Simulation summary

Formula & Space group & Case & Method & Remark & Result \\
\hline
zircon-type ZrSiO$_{4}$ & - & Si-site Pd (Pd$_{\mathrm{Si}}$) & r2SCAN with HSE06 band edges & less sure for a partly filled d or f shell; an unsure finite-size correction; the host's gap may be too narrow & trap level E$_{t}$ − E$_{v}$ (-3/-4) 5.31 eV; trap depth E$_{c}$ − E$_{t}$ (-3/-4) 1.14 eV \\
I-precovered (6.4 atoms/nm²) Si termination of tetragonal WSi$_{2}$(112) with one H adatom added & - & periodic surface cell of 1.24 square nanometres & rev-vdW-DF2 & this method missed its lab check on clean surfaces; the surface itself rearranges & ΔE$_{form}$, H$_{2}$(g) reference -0.24 eV; coverage-induced change in adsorption energy from the clean surface (positive if weaker) 0.33 eV \\
bare α-quartz SiO2(0001), closed by siloxane bridges & - & etch step (*O)3SiF + HCl(g) → (*O)2SiClF + *OH (HCl breaking the Si-O back bond; once the site has reacted with 1 HF), 1.44 nm² cell & HSE06-D3(BJ)//r2SCAN+rVV10 & not checked against measurements & pre-reaction adsorption energy (negative = favorable) -0.25 eV; reaction energy from separated reactants to product 0.82 eV; reaction energy at the most favourable site found (product relative to separated reactants) 0.16 eV \\
wurtzite gallium nitride & P6$_{3}$mc, hexagonal & Cd–Zn complex (Cd$_{\mathrm{Ga}}$–Zn$_{\mathrm{Ga}}$), spin-polarized, total moment 1 μB at charge state -1 and 0 μB at charge state -2, not the lowest-energy structure but a metastable one at charge state -2 & r2SCAN & the pair isn't bound at some charges; such energies were too low in their lab check & vertical luminescence energy for conduction-band electron capture, initial defect charge -1 1.11 eV; E$_{abs}$ for electron photoemission to the conduction band from q = -2 (vertical) 1.69 eV; vertical optical emission energy, defect to valence band, charge -2 before capture 0.67 eV; vertical valence-band-to-defect transition energy, initial charge -1 1.25 eV \\
monoclinic hafnia & - & Lu–vacancy complex (Lu$_{\mathrm{Hf}}$–V$_{\mathrm{O}}$), charge -1, on the O site with 4 Hf at 2.14 to 2.25 Å, atom: Lu with 6 O at 2.14 to 2.29 Å, part of the defect & PBEsol ΔSCF on r2SCAN geometries & such values missed their lab check, which had only other elements & Lu 4d BE shift referenced to the lutetium-on-hafnium defect with charge -1 -0.14 eV \\
w-aluminum nitride & - & Al-site Li (Li$_{\mathrm{Al}}$), charge 0, spin 1, about Cs symmetry, nucleus: Al with 4 N at 1.87 to 1.89 Å, 1.89 Å from the atom with the most spin, mean of 2 alike & DD-PBE0 on HSE06 geometries & the sign means little, as η is near 1 & ²⁷Al quadrupolar coupling constant -3.75 MHz \\
a-InGaZnO (In:Ga:Zn = 1:2:1) & - & Ga atom (bonded to 4 O; 3.64 Å from the defect) at an O vacancy (charge 0; the missing O was bonded to 1 In and 2 Ga; nearest metals Ga at 1.4 Å, Ga at 1.5 Å, In at 3.3 Å, In at 3.4 Å and Ga at 3.5 Å) & LAK on r2SCAN geometries & such values missed their lab check; a learned potential made the glass; includes a lasting rearrangement of the glass & ⁷¹Ga quadrupole coupling C_Q (eQV_zz/h) -23.9 MHz \\
reaction Rh(C2H4)2(acac)* → Rh(CH3C(O)CHC(CH2)O)(C2H4)2* + H* on Rh(211) precovered with 5.6 CH3 per nm² & - & 1.78 nm² cell, acac: acetylacetonate & harmonic transition-state theory on optB88-vdW//rev-vdW-DF2 & the same calculation in rev-vdW-DF2 missed its lab check on clean surfaces' barriers; may be too fast, as any rise to the separated fragments isn't counted & log10(k$_{f}$/s⁻¹) at 200 °C 5.3; log10(k$_{f}$/s⁻¹) at 300 °C 6.5; log10(k$_{f}$/s⁻¹) at 400 °C 7.4; common logarithm of the reaction probability per surface collision from the gas phase at 300 °C, layer blocking not included -4.7 \\
O vacancy in the near-interface region of amorphous Al$_{2}$O$_{3}$ on a single WSe$_{2}$ layer & - & at a depth of 4.1 Å in amorphous Al$_{2}$O$_{3}$ from interface 1, 4-fold coordinated by Al & HSE06+D3(BJ) & one site in one model; a metastable level; this method missed its lab check & ε(+1/0) − E$_{VBM}$ (monolayer WSe$_{2}$) 1.65 eV; (+1/0) charge transition level relative to the monolayer WSe$_{2}$ CBM, measured downward 0.10 eV; defect level (+1/0) above E$_{V}$ of a-Al$_{2}$O$_{3}$ 3.99 eV; E$_{CBM}$(a-Al$_{2}$O$_{3}$) − ε(+1/0) 1.45 eV \\
atomic O on the Ni/Si-terminated NiSi(010) surface & - & axes b < a < c, the most weakly bound atom of an adsorbed layer of 5.2 O atoms/nm² (3 per cell), with the others left on the surface, most stable site & rev-vdW-DF2 & - & max. host atom displacement (combined effect of all O in the cell) 0.40 Å; energy needed to deform the host lattice to accommodate all O atoms in the cell 0.87 eV \\
(100) facet of LiF & - & reaction Li* + F* + CH3SH(g) → Li vacancy + Li(SCH3)(g) + HF(g) at a top Li atom (originally bonded to 5 F), in-plane supercell area: 1.18 nm2 & ωB97M-V//r2SCAN+rVV10 & r2SCAN+rVV10 missed its lab check on which materials etch & overall reaction energy, normalised to the number of atoms removed 4.87 eV \\
SiH$_{3}$SiH$_{2}$SiH$_{2}$ adsorbed on the CH$_{2}$CHCH$_{2}$-precovered Si-terminated NiSi$_{2}$(111) surface (5.2 CH$_{2}$CHCH$_{2}$/nm²) & - & periodic surface cell of 1.15 square nanometres & RPBE//rev-vdW-DF2 & the same calculation in rev-vdW-DF2 missed its lab check on clean surfaces; the surface itself rearranges; the layer has a lower arrangement that the search missed; the search may have missed a lower arrangement of the layer & formation energy with SiH$_{4}$(g) and H$_{2}$(g) as reference states 1.56 eV \\
N on Si's site with added H near the interface of pseudomorphic Si0.75Ge0.25 on Si(001) & - & z = 0.3 Å into Si$_{0.75}$Ge$_{0.25}$, with z = 0 at interface 1 & HISS & one site in one model; the passivant doesn't stay bonded at the defect; not checked against measurements & energy required to remove the H atom to a free neutral atom at fixed defect charge 0 2.70 eV; hydrogen binding energy referenced to the free atom (Fermi energy at the Si$_{0.75}$Ge$_{0.25}$ valence-band maximum, positive if favourable) 2.58 eV; hydrogen binding energy referenced to the isolated atom (Fermi energy at the center of the Si$_{0.75}$Ge$_{0.25}$ bandgap, positive if favorable) 2.70 eV; BE w.r.t. free H atom (positive = bound, E$_{F}$ at Si$_{0.75}$Ge$_{0.25}$ CB edge) 2.36 eV \\
reaction of InH$_{2}$Cl with H$_{2}$ to form InH$_{3}$ and HCl in the gas phase & - & - & transition-state theory with Eckart tunneling on PBE0-D3(BJ)//ωB97X-D3(BJ) & the same calculation in ωB97M-V missed its lab check on rates & log10(k$_{∞}$/cm³ molecule⁻¹ s⁻¹) at 100 °C -27.3; log10(k$_{∞}$/cm³ molecule⁻¹ s⁻¹) at 200 °C -23.9; log10(k$_{∞}$/cm³ molecule⁻¹ s⁻¹) at 300 °C -21.8; log10(k$_{∞}$/cm³ molecule⁻¹ s⁻¹) at 400 °C -20.2 \\
initially bare Ru(10-10), after adsorbing 17.4 Cl per nm² & - & reaction HCl(g) → Cl(surface) + 1/2 H2(g), 0.92 nm² cell & rev-vdW-DF2//r2SCAN+rVV10 & r2SCAN+rVV10 missed its lab check; a rebuilt layer, which a real surface needn't reach; its electronic state is in doubt; r2SCAN+rVV10's magnetism here may be an artefact & mean energy of reaction for building up this coverage from zero -0.51 eV \\
uncovered (110) face of tungsten & - & C atom (bonded to H, 2 C and Mo; C-C 1.45 to 1.48 Å, C-Mo 2.27 Å) of intact adsorbed Mo(C6H6)2, coverage 0.88 × 10¹⁴ cm⁻² & RPBE ΔSCF on r2SCAN+rVV10 geometries & its lab check passed, but had no case like this; partly dissociated, with a bond stretched by over 18% & BE(C 1s) relative to the Fermi edge with single-line experimental calibration 283.72 eV \\
a-InZnO (In:Zn = 1:1) & - & O atom (bonded to 2 In and 2 Zn; 2.88 Å from the defect) at an O vacancy (charge +2; the missing O was bonded to 2 In and 2 Zn; nearest metals In at 2.2 Å, Zn at 2.3 Å, Zn at 2.5 Å, In at 2.7 Å and Zn at 2.9 Å) & LAK on r2SCAN geometries & such values missed their lab check; a learned potential made the glass; includes a lasting rearrangement of the glass & ¹⁷O quadrupole coupling constant (C_Q) -1.64 MHz \\
second intermediate in the aqueous cleavage of the Si-N bond of Si(OH)$_{3}$-NHSi(CH$_{3}$)$_{3}$ (a cluster model of SiCN) by water (helped by H$_{3}$PO$_{4}$) & - & 3 further explicit waters, etchant at 1 mol/L, associative path; at this point: adduct & ωB97M-V/SMD//B3LYP-D4 & - & Si(central)–N(leaving) Wiberg index 0.44; IAO-derived charge of the silicon center 1.84 e; IAO charge on the leaving N -0.91 e \\
amorphous In$_{2}$O$_{3}$ (a-In$_{2}$O$_{3}$) & - & O atom (bonded to 4 In at 2.11 to 2.26 Å) (the higher in coupling of 2 such), defect-free, melt-quenched sample 6 & LAK on r2SCAN geometries & such values missed their lab check; a learned potential made the glass & ¹⁷O quadrupole coupling constant (C_Q) -0.98 MHz \\
ordered Mg$_{0.25}$Zn$_{0.75}$Se & P$\bar{4}$3m, cubic & Se-site Br (Br$_{\mathrm{Se}}$), alloy with ordered site occupancies & HSE06 + a hydrogenic model with r2SCAN's band mass & the host's gap may be too narrow; this method missed its lab check & trap level E$_{t}$ − E$_{v}$ (+1/0) 2.61 eV; trap depth E$_{c}$ − E$_{t}$ (+1/0) 0.03 eV \\
4H-silicon carbide & - & P–F complex (P$_{\mathrm{Si}}$–F$_{\mathrm{i}}$), 4H polytype, charge +1, spin 1/2, on the quasi-cubic site of Si, about C1 symmetry, nucleus: Si with 4 C at 1.83 to 1.88 Å, 1.83 Å from the atom with the most spin & HSE06 & this charge is never the stable one; the isotropic part lacks core polarization & isotropic part of the ²⁹Si hyperfine tensor 32.6 MHz; anisotropic HF interaction constant b for ²⁹Si (defined by A∥ = a + 2b) 0.70 MHz \\
a-GaZnO (Ga:Zn = 1:2) & - & O atom (bonded to 1 Ga and 3 Zn; 2.62 Å from the defect) at an O vacancy holding one H (charge +1; as H on metal; the missing O was bonded to 1 Ga and 3 Zn; nearest metals Zn at 1.7 Å, Zn at 2.3 Å, Zn at 2.5 Å, Zn at 2.6 Å and Ga at 3.3 Å) & LAK on r2SCAN geometries & such values missed their lab check; a learned potential made the glass; includes a lasting rearrangement of the glass & ¹⁷O quadrupole coupling constant (C_Q) -4.98 MHz \\
aqueous H$_{3}$O⁺-assisted acid hydrolysis of the Si-H bond in the Si model cluster Si(SiH$_{3}$)F$_{2}$-H & - & 3 additional explicit H₂O, etchant at 1 mol L⁻¹, associative reaction path & LC-ωPBE-D3(BJ)/SMD//B3LYP-D4 & this method missed its lab check; probably too high, as the hydronium must stay beside the bond & Gibbs free energy of the reactant complex relative to the separated reactants at 25 °C 35.5 kJ/mol; Gibbs free energy at 25 °C of adduct intermediate Int1 referenced to the infinitely separated reactants 52.6 kJ/mol; relative free energy at 25 °C of the adduct formed as the second intermediate, with the sum of the isolated reactants set to zero 70.8 kJ/mol; relative Gibbs energy of transition state 3 (separated reactants = 0), Si–H bond cleavage and H transfer, 25 °C 101.5 kJ/mol; ΔG$_{PC}$ relative to isolated reactants (T = 25 °C) -46.9 kJ/mol \\
otherwise clean AlSb(110) surface & - & reaction Cl* + H* → HCl(g) (recombinative desorption) at two bonded surface atoms (Al-Cl and Sb-H), 1.61 nm² simulation cell & RPBE//r2SCAN+rVV10 & not checked against measurements & net reaction energy to the desorbed, separated products 1.14 eV; reaction energy to the adsorbed products, before desorption 1.18 eV; desorption energy of the gas-phase product -0.04 eV \\